Crystal & Symmetry & System & Method & Remark & Result \\
\hline
PtPdSi2 & P21/m & -1.5% uniaxial strain along [100], other dimensions held & PET-OMat-S (machine-learned potential) & - & E(ε) − E(0) 2.627 meV per atom; uniaxial stress (+ tensile, − compressive) -3.563 GPa \\
SrCa$_{6}$Pb & P4/mmm, #123 & - & DFT-PBE & doubtful: it includes the strain energy of another functional's geometry & E$_{f}$ -0.14 eV atom⁻¹ \\
ordered Sn$_{0.5}$Ge$_{0.5}$ & R$\bar{3}$m, #166 & - & DFT-PBE & - & volume 29.9 Å^3/atom \\
Ti$_{8}$Ge$_{7}$C & F$\bar{4}$3m, #216 & - & DFT-PBEsol & - & volume 21.4 Å^3/atom \\
rock-salt YP & Fm$\bar{3}$m, #225 & - & DFT-r2SCAN & - & N(E$_{F}$) 0.074 states/eV per atom \\
Sr$_{2}$GeMnO$_{6}$ & P$\bar{3}$m1, #164 & at the lattice parameters of Sr$_{2}$PbMnO$_{6}$ & PBE0 & - & highest spin magnetic moment among all atomic sites 2.752 Bohr magnetons \\
TlTaO$_{4}$ & Cmc2$_{1}$, #36 & +1.6% isotropic strain within the (001) plane & DFT-PBE & - & volume 14.6 Å^3/atom \\
ZnGa6SiN8 & P-42m & +1.2% shear strain between [110] and [001] & HSE06@PBE & - & computed smallest direct gap 3.116 eV \\